- Ba1 O10 V4 in C2/m, No. 12: r2SCAN meta-GGA compression modulus 107 GPa
- Al2 Cu1 La2 Nd1 O9 in P-3c1, No. 165: r2SCAN meta-GGA (remark: 4f moments left out) magnetization M 0.00 μB/atom
- ordered Hg0.25Cd0.75Te in P-43m, No. 215: r²SCAN+rVV10 calculated density 6.28 g/cm3, E_hull (compound itself excluded from the hull) 4 meV/atom, E_coh per atom 2.27 eV atom⁻¹
- O12 Rh5 Ru2 in P-1, No. 2: r2SCAN meta-GGA maximum local magnetic moment 0.71 μB, magnetisation μ_0M 0.00 T, absolute DOS spin polarization at E_F 0.00 %, lowest energy among non-FM spin configurations, referenced to FM -24 meV per magnetic atom
- CaAl2Si2-type BaCd2As2: r²SCAN+rVV10 calculated density 6.25 g/cm3, E_hull (compound itself excluded from the hull) -87 meV/atom, E_coh per atom 3.00 eV atom⁻¹
- zinc silicon nitride (ZnSiN2) in Pmc21, No. 26, Ag_i defect: the study of a defect (r²SCAN, against HSE06's band edges, with one trapped carrier's self-interaction removed) mid-gap defect formation energy in the most favourable chemical-potential limit 7.33 eV, formation energy of interstitial Ag at mid-gap, referenced to elemental Ag 7.14 eV
- Li5Ag3Sn4O12 in C2/m: HSE06 hybrid DFT calculated energy gap 2.86 eV
- Ge1 Ni1 Ta1 in F-43m, No. 216: r2SCAN meta-GGA ΔE_f -0.25 eV atom⁻¹
- O14 V2 W3 in R-3m, No. 166: DD-r²SCANH with spin-orbit coupling bandgap difference (lowest direct − fundamental, DD-r2SCANH) 0.00 eV
- R-niobium pentoxide: r2SCAN meta-GGA ΔE_f -2.88 eV atom⁻¹ [expt.: Nb2O5 (phase not stated): formation enthalpy = -455.2 kcal/mol, or -2.82 eV/atom (298 K, combustion calorimetry)]
- Cr1 N2 Ti1 in I41/amd, No. 141: r2SCAN meta-GGA maximum local magnetic moment 2.28 μB, magnetisation μ_0M 0.71 T, absolute DOS spin polarization at E_F 21 %, lowest energy among non-FM spin configurations, referenced to FM 61 meV per magnetic atom
- As1 N39 Si20 Zn20 in P1, No. 1: r2SCAN meta-GGA compression modulus 206 GPa
- Al2 Cd1 P4 Si1 in Cmc21, No. 36, neutral V_Cd defect, in the cadmium-rich limit: r2SCAN meta-GGA E_f 3.16 eV
- Al1 B1 Ca1 O4 in Pnma, No. 62: HSE06 hybrid DFT calculated energy gap 6.86 eV
- Li1 O2 Y1 in R-3m, No. 166: G0W0@r²SCAN smallest direct quasiparticle gap from G0W0 on top of r2SCAN 7.44 eV, lowest direct bandgap relative to the fundamental bandgap (one-shot GW from r2SCAN) 0.58 eV
- Ti6PtCd in Pm-3, neutral Cd vacancy, Cd-rich: r2SCAN meta-GGA E_f 2.84 eV